{"formula": "SbInS2", "sg": "P-6m2", "xc": "GGA-PBEsol", "remark": "without LO-TO splitting", "highest phonon wavenumber at q = 0 (without LO–TO splitting) [1/cm]": 282}
{"formula": "W2Mo2S3Se5", "sg": "P3m1", "case": "at 6 GPa", "xc": "PBE+D3(BJ)", "remark": "without LO-TO splitting", "highest phonon wavenumber at q = 0 (without LO–TO splitting) [1/cm]": 451}
{"formula": "Pd5AlI2", "case": "two-dimensional crystal, +0.75% uniaxial strain in its plane, at right angles to a shortest lattice vector", "xc": "GGA-PBEsol", "remark": "without LO-TO splitting", "highest phonon wavenumber at q = 0 (without LO–TO splitting) [1/cm]": 265}
{"formula": "Li2AgIn", "sg": "F-43m", "xc": "PET-OMat-S (machine-learned potential)", "remark": "without LO-TO splitting", "highest phonon wavenumber at q = 0 (without LO–TO splitting) [1/cm]": 330}